DFT results

[BEEF-vdW] ordered Sr0.25Ca0.75S in P4/mmm (remark: without LO-TO splitting): highest zone-center phonon = 281 cm-1
[DFT (LDA)] BiTeF in P3m1 (remark: doubtful: it relaxed to a cell whose proportions differ from the given one's by over 8%): theoretical band gap = 0.9 eV
[DFT-r2SCAN] LaOs2Al2B in P4/mmm: volume = 17 Å³/atom
[LAK] SrSb in Immm: density of states within about 0.2 eV of the Fermi level = 0.111 states/eV per atom